| crystal | symmetry | case | theory | result |
|---|---|---|---|---|
| orthorhombic RuVO4 (1 0 0) surface | Cmmm | 6.5 Å thin film | DFT-PBEsol | mean nearest-neighbour distance 1.853 Å; geometric slab thickness excluding atomic radii 5.822 Å; shortest nearest-neighbor distance 1.773 Å |
| trigonal AgGaSeTe (11-20) surface | P3m1 | 9.6 Å thin film | DFT-PBEsol | mean nearest-neighbour distance 2.520 Å; geometric slab thickness excluding atomic radii 9.988 Å; shortest nearest-neighbor distance 2.389 Å |
| 2H-TaS2 | P63/mmc | 2D sheet, 2-layer | PBE+D3(BJ) | mean nearest-neighbour distance 2.469 Å; thickness d from the bottommost to the topmost atom 9.167 Å; mean interlayer distance 6.028 Å |
| tetragonal ZrO2 (1 0 0) surface | - | 7.1 Å thin film | DFT (LDA) | mean nearest-neighbour distance 1.984 Å; geometric slab thickness excluding atomic radii 5.600 Å; shortest nearest-neighbor distance 1.966 Å |
| rhombohedral Sc2O3 (0001) surface | R-3c | 9.4 Å thin film | DFT-PBEsol | mean nearest-neighbour distance 2.017 Å; geometric slab thickness excluding atomic radii 7.021 Å; shortest nearest-neighbor distance 1.940 Å |
| fcc Ni (0 0 1) surface | - | 13.9 Å thin film | DFT-PBEsol | mean nearest-neighbour distance 2.426 Å; geometric slab thickness excluding atomic radii 12.02 Å; shortest nearest-neighbor distance 2.405 Å |
| CsCl-type CoFe (1 1 0) surface | - | 11.9 Å thin film | DFT-PBEsol | mean nearest-neighbour distance 2.391 Å; geometric slab thickness excluding atomic radii 9.962 Å; shortest nearest-neighbor distance 2.324 Å |
| WC-type TaN (11-20) surface | - | 4.4 Å thin film | DFT-r2SCAN | mean nearest-neighbour distance 2.114 Å; geometric slab thickness excluding atomic radii 2.797 Å; shortest nearest-neighbor distance 2.069 Å |
| monoclinic MoReS4 | Pm | 2D sheet, 2-layer | PBE+D3(BJ) | mean nearest-neighbour distance 2.388 Å; thickness d from the bottommost to the topmost atom 9.322 Å; mean interlayer distance 6.033 Å |
| rhombohedral In2NAs (11-20) surface | R3m | 5.8 Å thin film | DFT-PBEsol | mean nearest-neighbour distance 2.243 Å; geometric slab thickness excluding atomic radii 4.847 Å; shortest nearest-neighbor distance 2.076 Å |
| HfZrTiN3 | Imm2 | (010) surface, 4.5 Å film | DFT-PBE | mean nearest-neighbour distance 2.160 Å; geometric slab thickness excluding atomic radii 2.475 Å; shortest nearest-neighbor distance 2.135 Å |
| WRuO4 | Cmmm | (100) surface, 13.5 Å film | DFT-PBEsol | mean nearest-neighbour distance 1.917 Å; geometric slab thickness excluding atomic radii 13.38 Å; shortest nearest-neighbor distance 1.795 Å |